DFT results

| crystal | method | remark | result | experimental value |
|---|---|---|---|---|
| IrO2(100) (P42/mnm)/W(110) (Im-3m) interface | r2SCAN+rVV10 | - | work of separation 5.02 J/m²; shortest distance across 2.03 Å; contact potential 1.16 eV | - |
| interface between YAs and InGaP2(001) | r²SCAN | - | interface energy -0.422 J/m² | - |
| monolayer MoS2 stacked on monolayer WSeTe | r2SCAN+rVV10 with HSE06 band edges | - | electron barrier from the lower sheet into the upper -0.917 eV | - |
| WSi2(001) (I4/mmm)/TaC(100) (Fm-3m) interface, lattice match 2 | r2SCAN+rVV10 | - | work of separation 2.07 J/m²; shortest distance across 2.06 Å; contact potential 1.05 eV | - |
| film of CdS(10-10) (P63mc) on RbPrSe2(10-14) (R-3m) | r2SCAN+rVV10 with HSE06 band edges | 4f levels left out | valence offset (film less substrate) -0.611 eV; conduction offset (film less substrate) -0.934 eV | - |
| monolayer Bi2Se3 stacked on monolayer GaS | r2SCAN+rVV10 with HSE06 band edges | this method failed a lab check: barrier for holes | hole barrier from the lower sheet into the upper -0.513 eV | - |
| ScPdSb(110) (F-43m)/ZnRh2O4(110) (Fd-3m) interface | r2SCAN+rVV10 | - | work of separation 3.58 J/m²; shortest distance across 2.01 Å; interface dipole -0.367 eV | - |
| film of Mg2Si(110) (Fm-3m) on Si(110) (Fd-3m), lattice match 3 | r2SCAN+rVV10 with HSE06 band edges | - | valence offset (film less substrate) 0.169 eV; conduction offset (film less substrate) -0.410 eV | Mg2Si on Si: Schottky barrier for electrons 0.52 eV (heavily doped n-type, annealed 300 C, contact resistivity versus doping) |
| monolayer phosphorene stacked on monolayer PtSe2 | r2SCAN+rVV10 with HSE06 band edges | this method failed a lab check: barrier for holes | hole barrier from the lower sheet into the upper -0.416 eV | - |
| TiC(100) (Fm-3m)/GeS(100) (Pnma) interface | r2SCAN+rVV10 | this method failed a lab check: work of separation | work of separation 0.677 J/m² | - |
| Ir4Si5(001) (P21/m)/LaSb5O12(10-11) (R-3m) stack | r2SCAN+rVV10 with HSE06 band edges | this method failed a lab check: a barrier's change between two metals on one substrate | electron barrier 0.908 eV; hole barrier 3.80 eV | - |
| Th(111) (Fm-3m)/SiC2N4(111) (Pn-3m) interface | r2SCAN+rVV10 | - | shortest distance across 2.49 Å | - |